| compound | symmetry | system | functional | remark | result |
|---|---|---|---|---|---|
| Cl1 S3 Tl1 | R3m | - | PBEsol | - | volume 27.5 Å³/atom |
| AgCu2Al | P4/mmm | - | r2SCAN+rVV10 | - | volume 13.5 Å³/atom |
| ZrVAl2 | I4/mmm | - | PET-MAD-S 1.6 (machine-learned potential) | without LO-TO splitting | highest zone-center phonon frequency 317 cm-1 |
| Al2 Cu2 Hf2 Ir1 Pt1 | P-4m2 | - | PET-MAD-S 1.6 (machine-learned potential) | - | volume 15.4 Å³/atom |
| Cr1 Mo3 Ru2 | R-3m | +1.2% (11-20) biaxial strain | vdW-DF2 | - | density of states within about 0.2 eV of the Fermi level 0.822 states/eV per atom; energy relative to the unstrained cell 4.847 meV/atom; mean in-plane stress, positive in tension 3.970 GPa |
| In2Se5 | I4/m | - | r²SCAN | - | formation energy -0.44 eV/atom |
| Al2 Ga2 In1 P5 | R3m | - | PET-OMat-S (machine-learned potential) | - | bulk modulus 74 GPa |
| Ca1 Cr4 Mn1 Se8 | F-43m | under uniaxial strain of -1% in the [111] direction | PET-OMat-S (machine-learned potential) | - | lowest optical phonon at the zone centre (negative if imaginary) 74.16 cm⁻¹ |